Calculated properties

In experiments on Na2Se (Fm-3m), the density is 2.625 g/cm³ (283 K) and the cohesive energy is 2.72 eV per atom (heats of formation). We ran PBE on antifluorite Na$_{2}$Se and found that its calculated density is 2.58 g/cm³, its energy relative to competing phases is -216 meV/atom and its energy of cohesion is 2.67 eV atom⁻¹.
When rhombohedral Hg$_{4}$AsSeBr [R3m] is calculated with HSE06, the computed energy band gap is 1.70 eV.